First-principles data

Within r2SCAN+rVV10, the etch step (*Si)2(*SiH)Si• + PF5(g) → (*Si)2(*SiH)SiF + PF4(g) (the dangling bond taking F from PF5) on Si(100)-(2×1), with one H on each dimer atom (1.18 nm² cell) (remark: this method missed its lab check on barriers; other bonds change too; semilocal DFT tends to lower or remove radicals' barriers) is found to have an activation barrier (from the adsorbed state) of 0.43 eV, a transition-state energy (relative to the separated reactants) of 0.04 eV, a reverse barrier (from the adsorbed products) of 0.65 eV and an overall barrier (largest rise from any state to a later one, desorption included) of 0.43 eV. Within HSE06-D3(BJ)//r2SCAN+rVV10 with a CCSD(T) cluster correction, the etch step (*O)2(*S)SiF + HF(g) + NH3(g) → (*O)2SiF2 + *SH + NH3(g) (HF breaking the Si-S back bond, with NH3 as the proton's relay; S in place of one of the site's O neighbours) on OH-terminated SiO2(101) (α-cristobalite, single silanols, 4.9 OH nm⁻²) (cell area 1.63 nm²) (remark: r2SCAN+rVV10 missed its lab check on barriers; a proton is already shared or passed in the adsorbed state) is found to have an activation barrier (from the adsorbed state) of 1.12 eV and an overall barrier (largest rise from any state to a later one, desorption included) of 1.33 eV. The reaction SnCl2(g) + H* → SnHCl2* (insertion in a surface bond) at a surface Ge atom on (111) face of germanium capped with hydrogen atoms (1.25 nm² supercell) was studied in HSE06-D3(BJ)//r2SCAN+rVV10 with a CCSD(T) cluster correction (remark: not checked against measurements), where its activation barrier (from the adsorbed state) equals 1.44 eV, its transition-state energy (relative to the separated reactants) equals 0.85 eV, its reverse barrier equals 1.58 eV and its overall barrier (largest rise from any state to a later one) equals 1.44 eV. The reaction Ta-N-H* + TaCl5 → Ta-N-TaCl4* + HCl (next cycle's ligand exchange; following N-H* + TaCl5 → N-TaCl4* + HCl and then N-TaCl4* + NH3 → N-TaCl3(NH2)* + HCl and then N-TaCl3(NH2)* + NH3 → N-TaCl2(NH2)2* + HCl and then N-TaCl2(NH2)2* + NH3 → N-TaCl(NH2)3* + HCl and then N-TaCl(NH2)3* + NH3 → N-Ta(NH2)4* + HCl; the grafted Ta is bonded to one NH of the surface) on β-Si3N4(0001) slab with 6.0 NH2 and 6.0 NH surface sites per nm² (cell area 1.50 nm²) was studied in rev-vdW-DF2//r2SCAN+rVV10 (remark: r2SCAN+rVV10 missed its lab check on barriers; a lower path may exist; the saddle may be that of another motion), where its activation barrier (from the adsorbed state) equals 0.65 eV, its transition-state energy (relative to the separated reactants) equals -1.23 eV, its reverse barrier (from an intermediate) equals 0.28 eV and its overall barrier (largest rise from any state to a later one, desorption included) equals 1.04 eV. The etch step (*GeH)(*Si)2Si(OH) + H2O(g) → (*GeH)(*Si)Si(OH)2 + *SiH (H2O breaking the Si-Si back bond) on Si0.5Ge0.5(100), with OH on each dimer's Si and H on its Ge, on alternate sides of the row (at a site where one Si atom starts bonded to O at 1.66, Si at 2.35, Si at 2.37, Ge at 2.47 Å, 1.22 nm² cell) was studied in rev-vdW-DF2//r2SCAN+rVV10 (remark: r2SCAN+rVV10 missed its lab check on barriers; one random arrangement of the alloy), where its activation barrier (from the adsorbed state) equals 1.61 eV, its transition-state energy (relative to the separated reactants) equals 1.00 eV and its reverse barrier equals 1.51 eV.